First-principles data

Crystal	Space group	System	Functional	Result	measured
L12 TiPt3	-	same cell size and shape as VPt3	DFT-LDA	single-crystal elastic constant C44 179.7 GPa; ν (Hill average) 0.306; isotropic aggregate VP 5.241 km s⁻¹; vt (polycrystal) 2.772 km s⁻¹; elastic-constant Debye temperature TD 381.1 K	-
Ga2AlP3	I-4m2, tetragonal	same cell size and shape as Ga2AlAs3	PET-MAD-S 1.6 (machine-learned potential)	single-crystal elastic constant C44 52.94 GPa; ν (Hill average) 0.160; isotropic aggregate VP 5.849 km s⁻¹; vt (polycrystal) 3.722 km s⁻¹; elastic-constant Debye temperature TD 429.2 K	-
ZrMg	P4/mmm, tetragonal	same cell size and shape as PdMg	GGA-PBEsol	single-crystal elastic constant C44 112.8 GPa	-
Al5P3As2	R3m, rhombohedral	-	GFN1-xTB (tight binding)	single-crystal elastic constant C44 29.67 GPa; ν (Hill average) 0.287; calculated Vickers hardness (empirical relation) 5.157 GPa; isotropic aggregate VP 6.257 km s⁻¹; vt (polycrystal) 3.418 km s⁻¹; elastic-constant Debye temperature TD 408.4 K	-
Ta	Im-3m	-	r²SCAN	single-crystal elastic constant C44 82.09 GPa; ν (Hill average) 0.342; isotropic aggregate VP 4.259 km s⁻¹; vt (polycrystal) 2.087 km s⁻¹; elastic-constant Debye temperature TD 265.5 K	C44 = 82.47 GPa (bcc, single crystal, 298 K, adiabatic), Poisson's ratio = 0.35 (body-centered cubic), longitudinal speed of sound = 4159 m/s (293 K), transverse speed of sound = 2.09 km/s, Debye temperature = 240 K (bcc)
Hf3Mo3C4Si2	P-3m1, trigonal	-	SevenNet-l3i5 (machine-learned potential)	single-crystal elastic constant C44 120.9 GPa	-
PdFeCo3Ni3	P4mm, tetragonal	-	PET-OMat-S (machine-learned potential)	single-crystal elastic constant C44 108.1 GPa; ν (Hill average) 0.313; isotropic aggregate VP 5.566 km s⁻¹; vt (polycrystal) 2.903 km s⁻¹; elastic-constant Debye temperature TD 427.9 K	-
Pb3SnTi2O9	P4mm, tetragonal	-	SevenNet-l3i5 (machine-learned potential)	single-crystal elastic constant C44 4.34 GPa; ν (Hill average) 0.363; isotropic aggregate VP 3.507 km s⁻¹; vt (polycrystal) 1.627 km s⁻¹; elastic-constant Debye temperature TD 223.6 K	-